{"compound": "Zn8S6TeSe", "space_group": "Pm", "method": "SevenNet-0 (machine-learned potential)", "mean atomic volume [A^3/atom]": 21.7}
{"compound": "BiAs3(0001) surface", "space_group": "R-3m", "system": "11.0 Å thick layer", "method": "DFT-PBEsol", "DOS within ~0.2 eV of EF [states/eV per atom]": 0.188}
{"compound": "Ti2Au", "space_group": "I4/mmm", "method": "DFT-r2SCAN", "lattice constant a [angstrom]": 3.014, "cell parameter along the c axis [angstrom]": 11.22}
{"compound": "Zr12Ni4Si11Ge", "space_group": "P1", "method": "DFT-PBEsol", "DOS within ~0.4 eV of EF [states/eV per atom]": 0.495}
{"compound": "TiNiSnS3", "space_group": "P21/m", "system": "sheet, 1 layer", "method": "r2SCAN+rVV10", "⟨dNN⟩ [angstrom]": 2.348, "vertical height h between the lowest and highest atoms [angstrom]": 5.735, "lattice constant a [angstrom]": 3.473, "length of lattice vector b [angstrom]": 9.583}
{"compound": "CuPS", "space_group": "Pnma", "system": "neutral Cu interstitial, 24-atom cell, from the pure elements", "method": "PET-OMat-S (machine-learned potential)", "formation energy [eV]": 1.57}
{"compound": "YRhSb", "space_group": "F-43m", "system": "scandium-for-yttrium substitution (Sc_{Y}), 1 out of 8", "method": "vdW-DF2", "DOS within ~0.4 eV of EF [states/eV per atom]": 0.926}
{"compound": "CsRbCd2P2", "space_group": "P-3m1", "system": "neutral Rb vacancy, 24-atom cell, from the pure elements", "method": "DFT-PBEsol", "remark": "doubtful", "formation energy [eV]": 1.93}